Simulation summary

Q: What does r²SCAN give for a (041) slab of orthorhombic Mg₃Pd₃Au₂ (Pbam)?
A: The surface energy γ is 1.18 J/m^2.

Q: What does r2SCAN+U give for the (110) surface of double perovskite Ba2MnWO6 (Fm-3m)?
A: The surface energy γ is 0.99 J/m^2.

Task: estimate the r2SCAN+rVV10 result for a (103) slab of tetragonal CuHgSe₂ (I4̄2d).
Answer: surface energy γ 0.48 J/m^2

Task: estimate the r2SCAN+rVV10 result for a (101) slab of orthorhombic La₆GaSi₂ (Immm).
Answer: surface energy γ 1.01 J/m^2

Q: What does r²SCAN give for the (010) surface of RbBSe3 (P21/c)?
A: The surface energy γ is 0.13 J/m^2.

Task: estimate the r2SCAN+rVV10 result for a (110) slab of tetragonal CuZn₂AlSe₄ (I4̄) (remark: may be polar).
Answer: surface energy γ 0.68 J/m^2

Task: estimate the r²SCAN result for a (311̄) slab of monoclinic TaBeGa (C2/m).
Answer: surface energy γ 2.17 J/m^2

Q: What does r²SCAN give for a (101̄1) slab of hexagonal SmPt₄Al₆ (P6̄m2)?
A: The surface energy γ is 1.52 J/m^2.

Q: What does r²SCAN give for the (101) surface of AgZn2InS4 (I-42m)?
A: The surface energy γ is 0.52 J/m^2.

Task: estimate the r2SCAN+D4 result for the (001) surface of ZrTaS4 (P2/m).
Answer: surface energy γ 0.14 J/m^2

Q: What does r²SCAN give for a (100) slab of tetragonal Ag₂InBO₄ (I4̄)?
A: The surface energy γ is 1.10 J/m^2.

Task: estimate the r2SCAN+rVV10 result for the (101) surface of La4Sb3O4 (I4/mmm).
Answer: surface energy γ 0.75 J/m^2

Q: What does r²SCAN give for a (101̄2) slab of hexagonal YPt₂Al (P6₃/mmc)?
A: The surface energy γ is 1.48 J/m^2.

Task: estimate the r²SCAN result for a (110) slab of tetragonal PtSnO₄ (I4₁md).
Answer: surface energy γ 1.76 J/m^2

Q: What does r²SCAN give for the (0001) surface of Bi6WO12 (R-3) (remark: perhaps lowered by a distortion)?
A: The surface energy γ is 0.38 J/m^2.

Q: What does r2SCAN+rVV10 give for a (101̄1) slab of beta-magnesium arsenide (P3̄m1)?
A: The surface energy γ is 0.68 J/m^2.

Q: What does r²SCAN give for a (111̄) slab of monoclinic Mg₁₆Hf₇ZrO₃₂ (C2/m)?
A: The surface energy γ is 1.31 J/m^2.

Q: What does r²SCAN give for a (113) slab of tetragonal LaMg₆Ge₂ (P4/mmm)?
A: The surface energy γ is 0.79 J/m^2.

Task: estimate the r²SCAN result for a (100) slab of tetragonal Pd₃Cu₃Ga₂ (P4̄m2).
Answer: surface energy γ 1.49 J/m^2

Q: What does r2SCAN+rVV10 give for a (011̄) slab of triclinic Ag₈Hg₃Sn₄ReSe₁₆ (P1) (remark: perhaps lowered by a distortion)?
A: The surface energy γ is 0.32 J/m^2.

Task: estimate the r²SCAN result for a (111) slab of tetragonal TlAg₄Se₃ (P4/mmm).
Answer: surface energy γ 0.30 J/m^2

Task: estimate the r2SCAN+rVV10 result for a (120) slab of orthorhombic thallium metavanadate (TlVO₃) (Pbcm).
Answer: surface energy γ 0.36 J/m^2

Q: What does r²SCAN give for a (100) slab of monoclinic Zr₆CN₂ (C2/m)?
A: The surface energy γ is 2.26 J/m^2.

Task: estimate the r2SCAN+rVV10 result for a (201) slab of orthorhombic Sr₃CuAu₂ (Pnma).
Answer: surface energy γ 0.69 J/m^2